{"formula": "hexagonal Mg7Ti intermetallic", "sg": "P-6m2", "case": "Ag on the Mg site (Ag_Mg) (site 1 of 3), 1 in 21", "xc": "MACE-MPA-0 (machine-learned potential)", "substitutional energy [eV]": -0.33}
{"formula": "hexagonal BaHfNi4Al6 intermetallic", "sg": "P6/mmm", "case": "Pt on the Ni site (Pt_Ni) (site 1 of 2), 1 in 12", "xc": "DFT-PBEsol", "substitutional energy [eV]": -1.07}
{"formula": "trigonal hafnium niobium tin sulfide HfNbSnS6", "sg": "P3m1", "case": "Zr on the Hf site (Zr_Hf), 1 in 4", "xc": "MACE-MPA-0 (machine-learned potential)", "remark": "doubtful: it includes the strain energy of another functional's geometry", "substitutional energy [eV]": 0.20}
{"formula": "hexagonal NbS4Sb", "sg": "P-6m2", "case": "Mo on the Nb site (Mo_Nb), 1 in 4", "xc": "MACE-MPA-0 (machine-learned potential)", "remark": "doubtful: it includes the strain energy of another functional's geometry", "substitutional energy [eV]": 0.74}
{"formula": "tetragonal zinc oxide ZnO", "sg": "P4_2/mnm", "case": "N on the O site (N_O), 1 in 16", "xc": "SevenNet-l3i5 (machine-learned potential)", "substitutional energy [eV]": 4.18}
{"formula": "cubic yttrium fluoride YF3", "sg": "Pm-3m", "case": "In on the Y site (In_Y), 1 in 8", "xc": "DFT-PBE", "remark": "doubtful: it includes the strain energy of another functional's geometry", "substitutional energy [eV]": 6.59}
{"formula": "β-N4Si3", "case": "O on the N site (O_N) (site 1 of 2), 1 in 16", "xc": "DFT-PBEsol", "substitutional energy [eV]": 1.14}
{"formula": "rocksalt CHf", "case": "Zr on the Hf site (Zr_Hf), 1 in 16", "xc": "DFT-PBE", "substitutional energy [eV]": 0.20}
{"formula": "rhombohedral C2GeSi", "sg": "R3m", "case": "Ga on the Si site (Ga_Si), 1 in 7", "xc": "DFT-PBE", "substitutional energy [eV]": 0.69}
{"formula": "CuCr2Se4", "sg": "I41/amd", "case": "Zn substituting for Cu, 1 in 4", "xc": "MACE-MPA-0 (machine-learned potential)", "substitutional energy [eV]": -0.80}
{"formula": "CdGeP2 chalcopyrite", "case": "Mg on the Cd site (Mg_Cd), 1 in 8", "xc": "PBEsol+D3", "remark": "doubtful: it includes the strain energy of another functional's geometry", "substitutional energy [eV]": -0.85}
{"formula": "monoclinic scandium aluminum nitride Sc5AlN6", "sg": "C2/m", "case": "O on the N site (O_N) (next to 6 Sc), 1 in 12", "xc": "PBE+D2", "remark": "doubtful: it includes the strain energy of another functional's geometry", "substitutional energy [eV]": -2.83}
{"formula": "monoclinic yttrium lutetium tantalum oxide YLuTa2O8", "sg": "C2", "case": "Nb on the Ta site (Nb_Ta) (site 1 of 2), 1 in 4", "xc": "DFT-r2SCAN", "substitutional energy [eV]": 0.44}
{"formula": "hexagonal Ge3N8Si3", "sg": "P-6", "case": "In on the Ge site (In_Ge), 1 in 6", "xc": "SevenNet-0 (machine-learned potential)", "substitutional energy [eV]": 2.68}
{"formula": "trigonal molybdenum aluminum germanide MoAlGe", "sg": "P3_212", "case": "Sb on the Ge site (Sb_Ge), 1 in 9", "xc": "PET-OMAD-S (machine-learned potential)", "substitutional energy [eV]": 0.60}
{"formula": "orthorhombic N2OSi2", "sg": "Cmc2_1", "case": "Ga on the Si site (Ga_Si), 1 in 12", "xc": "WC", "remark": "doubtful: it includes the strain energy of another functional's geometry", "substitutional energy [eV]": 4.09}
{"formula": "Cd5ZnSe6", "sg": "R3", "case": "Bi substituting for Cd (site 2 of 3), 1 in 10", "xc": "AM05", "substitutional energy [eV]": 1.90}
{"formula": "rhombohedral Bi2GeTe4", "sg": "R-3m", "case": "Br on the Te site (Br_Te) (6-fold site), 1 in 16", "xc": "rev-vdW-DF2", "substitutional energy [eV]": -0.34}
{"formula": "trigonal GeSe6Sn2", "sg": "P-3m1", "case": "Sb on the Sn site (Sb_Sn), 1 in 8", "xc": "r²SCAN+D3(BJ)", "substitutional energy [eV]": 0.80}
{"formula": "tetragonal hafnium oxide HfO2", "sg": "P4_2/nmc", "case": "Ti on the Hf site (Ti_Hf), under +0.5% of biaxial strain in the (001) plane, 1 in 8", "xc": "DFT-PBEsol", "remark": "doubtful", "substitutional energy [eV]": 1.64}
{"formula": "cubic NZr", "case": "Mo on the Zr site (Mo_Zr), 1 in 16", "xc": "DFT-PBEsol", "substitutional energy [eV]": 3.24}
{"formula": "triclinic indium aluminum antimonide In5AlSb6", "sg": "P1", "case": "Si on the In site (Si_In) (site 1 of 5), 1 in 10", "xc": "DFT-PBE", "substitutional energy [eV]": 1.15}
{"formula": "cubic nickel silicide NiSi2", "sg": "Fm-3m", "case": "As on the Si site (As_Si), 1 in 16", "xc": "PET-MAD-S 1.6 (machine-learned potential)", "substitutional energy [eV]": 1.24}
{"formula": "trigonal scandium indium nitride Sc2InN3", "sg": "P-3m1", "case": "Ti on the Sc site (Ti_Sc) (site 1 of 2), 1 in 12", "xc": "DFT-PBEsol", "remark": "doubtful: it includes the strain energy of another functional's geometry", "substitutional energy [eV]": 0.60}